Simulation summary

gaseous NiS, name: nickel monosulfide by ωB97X-D3(BJ) => ZPE correction 0.024 eV, harmonic wavenumber (ω_e) 387 cm-1
one W atom on free-standing graphene with a single C vacancy, at 6% biaxial tension by HSE06+rVV10 on r2SCAN+rVV10 geometries (remark: the same calculation in r2SCAN+rVV10 missed its lab check) => E_bind at the most favourable binding site, free-atom reference, positive when bound 9.90 eV, relative energy of the permeation transition state (reference: isolated atom) -8.46 eV, lowest-energy-site energy with respect to an adatom on the pristine monolayer -8.62 eV, energy difference between the penetration transition state and an adatom on the pristine sheet, positive if the transition state is higher -7.18 eV
AlMe2Cl adsorbed on dried amorphous SiO2, with strained, exposed Si and 1.4 free OH per nm², molecular adsorption, coverage 0.69 nm⁻² by ωB97M-V//r2SCAN+rVV10 (remark: the same calculation in r2SCAN+rVV10 missed its lab check; one small patch, and a learned potential made the glass; counts from the monomer, though the vapour can be largely dimers; the surface is metastable, as it has a lower form; at best metastable, as a reacted form is lower in r2SCAN+rVV10) => E_ad (negative values indicate attraction to the surface) -1.75 eV
low-density amorphous InGaZnO4 (5.24 g/cm³), Zn atom (bonded to 4 O at 1.90 to 2.14 Å), defect-free, melt-quenched sample 7 by r²SCAN (remark: such values missed their lab check; a learned potential made the glass) => electric quadrupole interaction constant C_Q(⁶⁷Zn) -22.2 MHz, quadrupole asymmetry parameter η 0.37
tetragonal (P42/nmc) ZrO2 with Y on 6.25% of the cation sites and compensating vacancies on 1.56% of the O sites, clamped to the polar phase's (111) plane at +3% biaxial strain, in its own lowest orientation, one quasi-random Zr30Y2O63 cell by r2SCAN+rVV10 (remark: the tetragonal cell is distorted, and is tetragonal only on average) => Born effective charge Z* of Y (average) 4.00 e, Born effective charge Z* of Zr (average) 5.32 e, Born effective charge Z* of O (average) -2.66 e
gas-phase reaction SiH(NMe2)3 + HF → SiHF(NMe2)2 + HNMe2 by transition-state theory on ωB97M(2)//PBE0-D3(BJ) (remark: not checked against measurements; the barrier from the reactants' complex may be much higher) => base-10 logarithm of the per-molecule reaction rate in s⁻¹ at 200 °C and p(co-reactant) = 100 Pa 1.7, base-10 logarithm of the per-molecule reaction rate in s⁻¹ at 300 °C and p(co-reactant) = 100 Pa 1.8, base-10 logarithm of the per-molecule reaction rate in s⁻¹ at 400 °C and p(co-reactant) = 100 Pa 1.8
WSe2 (2H, freestanding monolayer, 4% biaxial tension) with Re in place of one W atom by dielectric-dependent range-separated hybrid r2SCAN (remark: depends on the cell's size; a charge is only barely stable; such values missed their lab check) => (1-/0) CTL above the VBM 1.86 eV, (1-/0) CTL below the CBM 0.09 eV, (0/-1) transition level referenced to vacuum -3.99 eV
clean Ru(0001) surface, reaction Hf(NO3)4 → HfN4O12* (with its ring open) at a full inhibitor layer of acetic acid (bound by AcOH → C2H3O2* + ½ H2; 7.6 per nm²), less one molecule per cell,, cell footprint 1.57 nm² by optB88-vdW//r2SCAN+rVV10 (remark: not checked against measurements; the top may be a constrained point on the way into the layer) => E_TS relative to the separated reactants -0.35 eV